{"formula": "beta-gallium oxide", "case": "O_i-O_i pair, charge 0, on the O site with 3 Ga at 1.84 to 1.94 Å, atom: O with 3 Ga at 1.84 to 1.90 Å, 2.5 Å from the defect", "xc": "r2SCAN ΔSCF", "remark": "such values missed their lab check", "oxygen 1s core-electron binding energy minus its value at the same site in the defect-free lattice [eV]": -0.48, "O 1s core-level binding energy shift relative to the average over O sites in the perfect crystal [eV]": -0.70, "initial-state contribution to the O 1s core-level shift relative to the same site in the perfect crystal [eV]": -0.51, "ΔE_B(O 1s) due to final-state effects (vs. the same site in the pristine host) [eV]": 0.03}
{"formula": "titanium nitride (TiN)", "sg": "Fm-3m, No. 225", "case": "O_i defect, most stable position, O coordination: 4 Ti + 4 N", "xc": "r2SCAN meta-GGA", "minimum O-Ti distance [Å]": 1.90, "minimum O-N distance [Å]": 2.15, "shortest distance from O to any N site of the undistorted host lattice [Å]": 1.83}
{"formula": "reaction of the HF2⁻ anion with Si(NH2)3–NHBH2 (model compound for SiBN) that cleaves the Si–N linkage in water", "case": "3 added explicit waters, c(etchant) = 1 mol/L, along the associative path", "xc": "LC-ωPBE-D3(BJ)/SMD//B3LYP-D4", "remark": "this method missed its lab check", "Gibbs free energy of the product complex relative to the separated reactants at 25 °C [kJ/mol]": -44.7}
{"formula": "ordered Hf0.5Zr0.5O2", "sg": "Pc, No. 7", "case": "Au_Hf defect, -3 charge state, polar o-phase, Hf and Zr ordered on alternate (001) planes", "xc": "r2SCAN meta-GGA", "Bader charge of one O atom 3.6 Å from the defect center [e]": -1.35, "Bader charge of one Zr atom 3.7 Å from the defect center [e]": 2.66, "Bader charge of one Hf atom 3.8 Å from the defect center [e]": 2.64, "Bader charge of one Zr atom 3.9 Å from the defect center [e]": 2.67}